Calculated properties

Compound & Symmetry & Case & Method & Remark & Electron affinity [eV] & experiment \\
\hline
BN & P6̄m2, No. 187 & 2D sheet, 2 layers & LDA & doubtful & 1.81 & BN (cubic, F-43m): electron affinity = -0.3 eV \\
ScYAlN₃ (112̄0) & P3m1, No. 156 & 9.5 Å film & LDA & - & 2.57 & - \\
TiSnPtSe6 & Cm & sheet, 3 layers & LDA & - & 5.20 & - \\
In₄NP₃ (112̄0) & R3m, No. 160 & 4.1 Å film & r²SCAN & - & 3.78 & - \\
Pb₃SnO₄ & Pmm2, No. 25 & 2D sheet, 1 layer & r²SCAN & doubtful & 2.31 & - \\
wolframite-type ScTaO₄ (010) & - & 5.7 Å film & B3LYP & - & 2.45 & - \\
CuPt-type In₀.₅Al₀.₅P (112̄0) & - & 6.1 Å film & PBE+D3 & - & 4.70 & - \\
HfPtSSe₃ & Cm, No. 8 & 2D sheet, 1 layer & r²SCAN & doubtful & 4.89 & - \\